According to PET-OMat-S (machine-learned potential), the (001) face of ordered Sc₀.₆Ga₀.₄N (space group C2/m, no. 12) (19.7 Å film) has a specific surface energy of 1.70 J/m^2.
At the PET-MAD-S 1.6 (machine-learned potential) level, the (11-20) surface of TiWCN (space group P3m1) (5.7 Å film) shows a specific surface energy of 3.40 J/m^2.
At the PBEsol level, the (110) face of BaBiClSr (space group P4/mmm, no. 123) (9.9 Å film) shows a specific surface energy of 0.27 J/m^2.
At the r²SCAN level, the (100) face of Co₂Si₂TiV (space group Pmn2₁, no. 31) (7.2 Å film) shows a specific surface energy of 2.99 J/m^2.
At the PBE+D4 level, the (100) face of Al₂BaTe₄ (space group I422, no. 97) (4.2 Å film) (remark: doubtful: it includes the strain energy of another functional's geometry) shows a specific surface energy of 0.33 J/m^2.
According to PET-OMat-S (machine-learned potential), the (11-20) face of CdH₂SnSr (space group P3m1, no. 156) (7.1 Å film) has a specific surface energy of 0.40 J/m^2.
According to PBEsol, the (001) face of Al₁₂Nb (space group Im-3, no. 204) (3.8 Å film) has a specific surface energy of 1.31 J/m^2.
According to r²SCAN, the (11-20) face of BeCdHgSe₃ (space group P3m1, no. 156) (8.1 Å film) has a specific surface energy of 0.16 J/m^2.
According to PET-MAD-S 1.6 (machine-learned potential), the (110) face of BaLi₄P₂ (space group I4₁/amd, no. 141) (6.6 Å film) has a specific surface energy of 0.70 J/m^2.
According to MACE-MPA-0 (machine-learned potential), the (001) face of tetragonal Si₂W (space group I4/mmm, no. 139) (11.7 Å film) has a specific surface energy of 2.24 J/m^2.
According to r²SCAN, the (11-20) face of BaO₆Sb₂ (space group P-31m, no. 162) (5.4 Å film) has a specific surface energy of 1.03 J/m^2.
According to PBEsol, the (0001) surface of layered hexagonal AlN (space group P63/mmc) (8.4 Å film) has a specific surface energy of 1.01 J/m^2.
According to PET-MAD-S 1.6 (machine-learned potential), the (010) surface of Si5C3 (space group Cm) (4.8 Å film) has a specific surface energy of 1.36 J/m^2.
According to PBEsol, the (001) face of AuBe (space group P2₁3, no. 198) (11.6 Å film) has a specific surface energy of 1.32 J/m^2.
According to PET-OMat-S (machine-learned potential), the (010) face of Ge₂MoSi₂W (space group Amm2, no. 38) (7.0 Å film) has a specific surface energy of 1.71 J/m^2.
At the PBE level, the (001) face of AgAu₄ (space group C2/m, no. 12) (18.4 Å film) (remark: doubtful: it includes the strain energy of another functional's geometry) shows a specific surface energy of 0.83 J/m^2.
According to PET-OMAD-S (machine-learned potential), the (110) face of InSb-I (11.5 Å film) has a specific surface energy of 0.42 J/m^2.
According to PBE, the (11-20) face of CGe₃ (space group P-6m2, no. 187) (7.3 Å film) has a specific surface energy of -0.06 J/m^2.
Measurements on O2Si (amorphous) find a mean surface energy of 0.27 J/m² (surface enthalpy). According to SevenNet-l3i5 (machine-learned potential), the (110) face of orthorhombic tridymite (O₂Si) (space group C222₁, no. 20) (13.2 Å film) has a specific surface energy of 1.73 J/m^2.
According to PBE+D3, the (001) surface of Ruddlesden-Popper Ba2PbO4 (space group I4/mmm) (6.6 Å film) (remark: doubtful: it includes the strain energy of another functional's geometry) has a specific surface energy of 0.70 J/m^2.
According to LDA, the (100) face of alpha-F₂HK (11.2 Å film) (remark: doubtful: it includes the strain energy of another functional's geometry) has a specific surface energy of 0.37 J/m^2.
According to r²SCAN, the (100) face of HfNZr (space group Cmmm, no. 65) (11.2 Å film) has a specific surface energy of 2.26 J/m^2.
According to MACE-MPA-0 (machine-learned potential), the (11-20) surface of MgZnO2 (space group R-3m) (7.4 Å film) has a specific surface energy of 1.72 J/m^2.
According to LDA, the (001) face of CoPdSi₂ (space group P2₁, no. 4) (9.2 Å film) (remark: doubtful: it includes the strain energy of another functional's geometry) has a specific surface energy of 1.79 J/m^2.
According to SevenNet-0 (machine-learned potential), the (001) surface of rock-salt PbTe (space group Fm-3m) (9.7 Å film) has a specific surface energy of 0.16 J/m^2.
According to PBEsol, the (110) face of HfO₄Si (space group F-43m, no. 216) (5.8 Å film) has a specific surface energy of 1.54 J/m^2.
According to PBEsol, the (11-20) surface of AlB2-type NbB2 (space group P6/mmm) (7.7 Å film) has a specific surface energy of 2.94 J/m^2.
As measured, Au (Fm-3m) has a mean surface energy of 1.37 J/m². According to PBEsol, the (001) surface of Au (space group Fm-3m) (12.4 Å film) has a specific surface energy of 1.17 J/m^2.
At the PBE level, the (100) face of GePdPtSi (space group Pmn2₁, no. 31) (5.4 Å film) (remark: doubtful: it includes the strain energy of another functional's geometry) shows a specific surface energy of 1.25 J/m^2.
At the SevenNet-l3i5 (machine-learned potential) level, the (110) face of FeNi₂ (space group I4/mmm, no. 139) (8.9 Å film) shows a specific surface energy of 2.01 J/m^2.
At the PBEsol level, the (100) face of ordered In₀.₄Al₀.₆P (space group Imm2, no. 44) (8.0 Å film) shows a specific surface energy of 0.84 J/m^2.
According to PBE, the (11-20) face of As₂CaV₂ (space group P-3m1, no. 164) (5.9 Å film) has a specific surface energy of 1.02 J/m^2.